DFT results

Compound & Symmetry & System & Functional & Remark & Result \\
\hline
ordered Hf$_{0.5}$Zr$_{0.5}$O$_{2}$ & P2$_{1}$, #4 & titanium in an interstitial position (Ti$_\text{i}$), ordered alloy & DD-RSH-CAM & this charge state isn't settled & minimum Ti–O interatomic distance in charge state +4 1.87 Å; minimum Ti–O interatomic distance in charge state +3 1.92 Å; minimum Ti–O interatomic distance in charge state +2 1.94 Å; minimum Ti–O interatomic distance in charge state +1 1.95 Å; minimum Ti–O interatomic distance in charge state 0 2.03 Å \\
MgO & Fm-3m & interstitial Ti & DD-RSH-CAM & the guest may have taken a host atom's site & minimum Ti–O interatomic distance in charge state +4 1.81 Å \\